Computed values

| Crystal | Space group | Method | Magnetization M [Bohr magnetons per atom] | measured |
|---|---|---|---|---|
| potassium cobalt selenide KCo2Se3 | P21/m | DFT (r2SCAN) | 0.00 | - |
| europium zinc antimonide EuZnSb2 | P4/nmm | r2SCAN+rVV10 | 0.00 | - |
| CrMoO4Cl | C2/m | r2SCAN+U | 0.00 | - |
| Co3(C4O4)2(OH)2 | C2/m | DFT (r2SCAN) | 0.39 | - |
| titanium vanadium selenide TiVSe4 | P2/m | r2SCAN+rVV10 | 0.20 | - |
| CeIr2B2C | I4/mmm | DFT (r2SCAN) | 0.00 | - |
| PaMnH5 | Immm | DFT (r2SCAN) | 0.01 | - |
| thallium zinc manganese fluoride Tl3ZnMn2F9 | P-3m1 | r2SCAN+U | 0.00 | - |
| ordered MnTe0.5Se1.5 | P-3m1 | r2SCAN+rVV10 | 1.02 | - |
| vanadium chromium germanide VCr2Ge | Ama2 | DFT (r2SCAN) | 0.08 | - |
| intermetallic Ti3In | P21/m | DFT (r2SCAN) | 0.00 | - |
| actinium titanium vanadium sulfide Ac2TiVS6 | P21/c | DFT (r2SCAN) | 0.00 | - |
| rubidium manganese antimonide Rb7Mn12Sb12 | C2/m | r2SCAN+rVV10 | 0.00 | - |
| chromium vanadium telluride CrV2Te4 | Cm | DFT (r2SCAN) | 1.15 | - |
| cesium lithium cerium chloride CsLi2CeCl6 | R-3 | r2SCAN+U | 0.10 | - |
| rubidium platinum neptunium sulfide RbPtNp2S4 | Cmcm | DFT (r2SCAN) | 0.89 | - |
| barium cobalt tin oxide Ba3CoSn2O9 | P-3m1 | r2SCAN+U | 0.00 | - |
| MnNiSi | P-62m | DFT (r2SCAN) | 1.09 | MnNiSi (Pnma): saturation moment per atom = 0.773 μB (300 K, at 20 kOe) |
| intermetallic Ba6MgGa2 | Immm | DFT (r2SCAN) | 0.00 | - |
| rubidium uranium tin sulfide Rb3USn2S6 | C2/m | r2SCAN+rVV10 | 0.00 | - |
| zirconium manganese cobalt phosphide ZrMnCoP2 | I-4m2 | DFT (r2SCAN) | 0.00 | - |
| C8H18Cu3N12O6S2 | P-1 | r2SCAN+rVV10 | 0.06 | - |
| intermetallic FeNi4Pd | C2/m | DFT (r2SCAN) | 1.05 | - |
| intermetallic CeNi3In6 | Pmmn | DFT (r2SCAN) | 0.00 | - |
| intermetallic MoNiPd4 | P2/m | DFT (r2SCAN) | 0.00 | - |
| rubidium gadolinium mercury sulfide RbGdHgS3 | Cmcm | r2SCAN+rVV10 | 0.00 | - |
| MnGeO4 | I41md | r2SCAN+U | 0.00 | - |
| C5H8CuO5 | P21/c | r2SCAN+rVV10 | 0.05 | - |
| intermetallic ScTi | Amm2 | DFT (r2SCAN) | 0.01 | - |
| lithium chromium hydride Li3CrH7 | Cm | DFT (r2SCAN) | 0.00 | - |
| CaPu(PO4)2 | C2/m | DFT (r2SCAN) | 0.33 | - |
| titanium vanadium molybdenum oxide TiV2MoO6 | R3 | r2SCAN+U | 0.00 | - |